DFT results

wurtzite zinc oxide (P6_3mc), K substitutional on Zn, charge 0, spin 1/2, about Cs symmetry, nucleus: Zn with 4 O at 1.95 to 1.98 Å, 4.67 Å from the atom with the most spin, mean of 2 alike | r2SCAN on HSE06 geometries (remark: the isotropic part lacks core polarization) | isotropic hyperfine coupling constant of ⁶⁷Zn -4.58 MHz | ⁶⁷Zn dipolar hyperfine coupling T (A∥ = a_iso + 2T) 0.56 MHz